1. MoSi2 (I4/mmm, #139), randomly distributed B_Si substitutional defects, 12.2 per 100 lattice sites, or 18% of the Si sites, atoms at rest, averaged over directions: LDA + Kubo-Greenwood on PBEsol geometries (remark: not checked against measurements; the host has few or slow carriers, so it may be off severalfold) residual resistivity 69.9 μΩ cm, residual resistivity per defect concentration 5.7 μΩ cm per % of sites
2. Pt2Al3 (P-3m1), randomly placed Pt atoms on Al sites, 6.0 per 100 lattice sites, or 10% of the Al sites, atoms at rest, averaged over directions: PBEsol + Kubo-Greenwood (remark: not checked against measurements; spin-orbit coupling, which is left out, would probably raise it) residual resistivity 66.1 μΩ cm, residual resistivity per defect concentration 11 μΩ cm per % of sites